Calculated properties

1. pristine Ru(0001), reaction Hf(OtBu)4 → Hf(OtBu)3* + OtBu* (Hf(OtBu)4 = tetrakis(tert-butoxo)hafnium) at a full inhibitor layer of bis(dimethylamino)dimethylsilane (bound by SiMe2(NMe2)2 → SiC6H17N2* + ½ H2; 1.9 per nm²), less one molecule per cell,, supercell area 1.57 nm², p_gas = 10 Pa: transition-state theory on r2SCAN+rVV10 (remark: not checked against measurements; with estimated vibrations) log10 of the prefactor of the reaction from the adsorbed state in s⁻¹ at 250 °C 11.8, log10 of the first-order rate constant for reaction of the adsorbed species, in s⁻¹, at 250 °C -14.7
2. Al substituting for Cu at the coincidence interface of Al-terminated θ-CuAl2(001) with TiN(001), one antisite atom per 0.72 nm², matched at 1:4 surface cells, rotated by 0°, TiN strained by 0.3% and 0.3%: r²SCAN (remark: this method missed its lab check; an idealized interface, with no sites tried inside the TiN) Rice–Wang ΔW_sep per antisite atom (CuAl₂ fracture surface, < 0 embrittling) -0.29 eV, work-of-separation change per unit area with the antisite atom on the CuAl₂ fracture surface -0.06 J/m^2
3. w-GaN:Dy with Dy at 16.7% of cation sites, single-domain, fully relaxed Ga₄₀Dy₈N₄₈ supercell, one special quasi-random structure: r²SCAN (remark: not checked against measurements) second-order elastic constant C11 286 GPa, second-order elastic constant C12 129 GPa, second-order elastic constant C13 111 GPa, second-order elastic constant C33 286 GPa, second-order elastic constant C44 77 GPa
4. the reaction Mo(NH)(OH)Cl2* → Mo(NH)Cl2* + OH* on Mo/N-terminated β-Mo2N(001): RPBE//rev-vdW-DF2 (remark: the program warned about an electronic state) activation barrier relative to the adsorbed reactant 1.12 eV
5. interstitial B at the Σ7 (321)[-111] symmetric tilt grain boundary in CsCl-type NiAl, most favorable interstitial site, 1 solute per 0.92 nm² of boundary: r²SCAN (remark: not checked against measurements) segregation energy, E_seg, with the solute at an interstitial site in bulk NiAl as reference (negative for attraction) -2.81 eV
6. the product complex of the gas-phase reaction Si(CH3)3(NHSi(CH3)3) + Si(NH2)(OSiH3)3 → Si(CH3)3(NHSi(OSiH3)3) + Si(CH3)3(NH2), singlet; second reactant: a molecular model of an amino group on oxide; surface modeled: silicon oxynitride: ωB97X-D3(BJ) S_rel (298 K, 1 bar, separated reactants as zero) -193.6 J/(mol K), total Hirshfeld charge of the reactant 1 fragment 0.13 e
7. Si₂H₆ on fluorinated α-Al₂O₃(0001) with 15.3 bridging F/nm², intact molecule, surface coverage 0.73 nm^-2: ωB97M-V//r2SCAN+rVV10 (remark: not checked against measurements) adsorption energy, defined as E(adsorbate/surface) − E(surface) − E(free adsorbate) -0.25 eV
8. non-crystalline In₂O₃, O atom (bonded to 3 In; 2.65 Å from the defect) at interstitial H (charge -1; as H on metal; nearest metals In at 1.9 Å, In at 2.0 Å, In at 2.9 Å, In at 3.1 Å and In at 3.1 Å): HSE06 on r2SCAN geometries (remark: such values missed their lab check; a learned potential made the glass; usually not the lowest form at this charge) ¹⁷O quadrupole coupling constant (C_Q) 4.87 MHz
9. SiH3SiH2SiH2 adsorbed on Si-terminated CoSi2(111) precovered with 16.1 Si per nm², 1.12 nm² cell: optB88-vdW//rev-vdW-DF2 (remark: the same calculation in rev-vdW-DF2 missed its lab check on clean surfaces) formation energy ΔEf with respect to gaseous SiH₄ and H₂ -0.90 eV
10. pristine Cu(100) surface, etch step CHF3(g) → CHF2 (on 1 Cu) + F (on 3 Cu) (CHF3 breaking its C-F bond), surface unit cell of 1.01 nm²: transition-state theory on r2SCAN+rVV10 (remark: not checked against measurements) log10 r (r in s⁻¹ per free site) from the gas phase at 1 Torr, 25 °C -17.9, log10 r (r in s⁻¹ per free site) from the gas phase at 1 Torr, 250 °C -8.7, log10 r (r in s⁻¹ per free site) from the gas phase at 1 Torr, 600 °C -3.4, log10 of the rate constant (s⁻¹) from the adsorbed state at 25 °C -11.4, log10 of the rate constant (s⁻¹) from the adsorbed state at 250 °C -0.8, log10 of the rate constant (s⁻¹) from the adsorbed state at 600 °C 4.9
11. amorphous indium gallium zinc oxide with an atomic ratio of In:Ga:Zn = 1:3:6, O atom (bonded to 3 Ga and 1 Zn at 1.83 to 2.11 Å), quenched, defect-free, sample ID 2: r2SCAN with semicore states (remark: such values missed their lab check; a learned potential made the glass) ¹⁷O quadrupole coupling constant (C_Q) 2.78 MHz
12. an N vacancy near the interface of SiO2 on Si3N4, 6.2 Å into the amorphous Si3N4 from interface 2, at a site bonded to 3 Si: r²SCAN (remark: one site in one model; not converged with the cell's size; the same calculation in HSE06 missed its lab check) effective correlation energy U_eff at charge state -3 1.08 eV
13. first TS on the Si–N cleavage pathway for attack of HF together with H₃O⁺ on the SiCN model cluster Si(OH)₃-N(CH₃)₂ in water, 3 further explicit waters, etchant at 1 mol/L, its parts already together, associative path; at this point: Si-F forms and H transfer: ωB97M-V/SMD//B3LYP-D4 Si-N Wiberg bond order (bond to the leaving group) 0.49, central Si atomic charge (IAO) 1.89 e, IAO partial charge of the leaving nitrogen atom -0.49 e, bond order (Wiberg) of the nascent Si–F bond 0.17
14. e + FCO → F + CO+ + 2e (dissociative ionization, gas phase): B2GP-PLYP-D3(BJ)//ωB97X-D3(BJ) (remark: not checked against measurements) Eth (thermochemical, 0 K) 15.53 eV
15. Al substitution for Mo at the (112)[1-10] symmetric tilt GB in C11b-type MoSi₂, area per solute atom of 0.82 nm²: GGA-PBEsol (remark: not checked against measurements) ΔE_seg for the lowest-energy segregation site, bulk MoSi₂ substitutional reference (negative = attractive) -1.45 eV
16. Nb₅Se₄ [I4/m], structure optimized with r2SCAN: r2SCAN with spin–orbit coupling average Fermi velocity 4.02 ×10⁵ m/s
17. bare monoclinic HfO2(-111), Cl atom (bonded to Al, and to Hf of the surface) of intact adsorbed AlMe2Cl, coverage 0.76 per nm²: PBEsol ΔSCF on r2SCAN+rVV10 geometries (remark: not checked against measurements) core-level Cl 2p3/2 binding-energy shift (relative to Cl bonded to Al in gaseous AlMe2Cl) -1.07 eV
18. gas-phase reaction SnCl3(NEt2) → SnHCl3 + EtN=CHMe: r2SCAN-D4//PBE0-D3(BJ) (remark: not checked against measurements) one-step enthalpy of the transition state relative to the reactants at 298 K 200.8 kJ/mol
19. reaction 2 Co(EtCp)2(g) + 1/2 Si2Cl6(g) → Co2Si(s) + 23/6 cyclo[C(CHCH3)CHCHCHCH](g) + 7/12 C2H4(g) + 3 HCl(g): RPBE//rev-vdW-DF2 (remark: this method missed its lab check, putting depositions too far uphill) reaction energy from total electronic energies 3.73 eV, reaction free energy at 200 °C with each gas at 1 bar -0.47 eV, reaction free energy at 300 °C with each gas at 1 bar -1.24 eV, reaction free energy at 400 °C with each gas at 1 bar -2.00 eV
20. *CH₂N → *HCN + *H on C54-TiSi₂(111) (Si-terminated): r2SCAN+rVV10//rev-vdW-DF2 (remark: not checked against measurements) energy change of the surface reaction, each species adsorbed on its own 0.15 eV
21. bilayer WSe₂ (bottom)/WSSe (top, S-W-Se going up) with stacking sequence AbA BaB, stacking notation starts at the bottom, capitals mark anions, common in-plane lattice imposed on the layers: r2SCAN+rVV10 (remark: not checked against measurements) interlayer gap Δz between the interfacial atomic planes 3.190 Å, electrostatic potential jump from the vacuum below to the vacuum above 646.9 mV, interlayer shear mode frequency in the rigid-layer approximation 15.2 cm^-1, LB mode frequency (rigid-layer approximation) 27.2 cm^-1, Δne transferred from the lower to the upper layer 1.85 ×10¹² cm⁻²
22. β-Si₃N₄, substitutional antimony impurity at the silicon site, total spin moment of 0 μB in the +1 charge state and 1 μB in the 0 charge state: HISS (remark: one charge is never the lowest (negative U); this method missed its lab check) (+1/0) CTL above the VBM 4.08 eV, (+1/0) CTL below the CBM 2.54 eV
23. an extra La atom in amorphous SiO2 with one OH group to six Si, charge 0, mean over cells' lowest sites: r²SCAN (remark: the glass is a bond-switching model) Bader partial charge of lanthanum 1.94 e, M_tot 1 μB
24. gaseous CH2FCF3, name: 1,1,1,2-tetrafluoroethane: r2SCAN-D4//ωB97X-D3(BJ) (remark: not checked against measurements; the ion is at best metastable) AEA (highly stretched anion) -0.31 eV, VDE of the anion (substantial bond elongation) 2.70 eV